Computed values

With WC, we obtain for Hf2GaSb3 (space group P-4m2) a volume per atom of 21.6 Å³ per atom.
Calculations on tetragonal Zn₂GeTe₄ (space group I-42m) (-1.5% uniaxial strain along [100]) with MACE-MPA-0+D3(BJ) (machine-learned potential) (remark: without LO-TO splitting) yield a top zone-centre optical mode of 212 cm⁻¹.
With MACE-MPA-0 (machine-learned potential), we obtain for HgZn3O4 (space group P-4m2) a C44 of 40.54 GPa, a VRH Poisson's ratio of 0.378, a v_L (polycrystal) of 4.724 km s⁻¹, a transverse sound velocity v_t of the polycrystalline aggregate of 2.092 km s⁻¹ and a Debye characteristic temperature from elastic data of 293.4 K.
With r2SCAN, we obtain for hexagonal La₂O₃ (+3.6% shear strain between [0001] and [11-20]) an average nearest-neighbor distance of 2.423 Å, a shortest La–X distance (X in the first shell) of 2.362 Å and a distance from lanthanum to the furthest atom in its first coordination sphere of 2.782 Å.
Calculations on monoclinic CoPdNiCs₂S₄ (space group C2/m) with HSE06 yield a volume per atom of 26.1 Å³ per atom.
With HSE06+BSE, we obtain for orthorhombic CaMgO₂ (space group Pmmn) a binding energy E_b of the lowest-energy direct exciton of 0.675 eV and a real part of the complex refractive index at 589 nm with excitonic effects of 1.915.
With PBEsol, we obtain for SnPbSi2O8 (space group C2/m) a CBM effective mass of 0.22 mₑ.
Calculations on orthorhombic CH₃Cl (space group Cmc2₁) (at 1.5 GPa) with HSE06+D3 yield a computed VBM–CBM gap of 7.30 eV.